Compound; Case; Theory; Remark; Binding energy (positive if bound) relative to 3 separate atoms of interstitial H 4.1 Å into the amorphous SiO2, Fermi level at the VBM of amorphous InGaZnO4 [eV]; Interstitial-H binding energy (positive if bound) relative to 3 separate H_i 4.1 Å into amorphous SiO2, Fermi energy at the a-InGaZnO4 gap center [eV]
Si vacancy decorated with 3 H near the a-SiO2/a-InGaZnO4 heterointerface; in the amorphous SiO2, 1.8 Å away from interface 1; HSE06; "one site in one model; includes a wider rearrangement of the stack; not checked against measurements"; -0.39; 2.66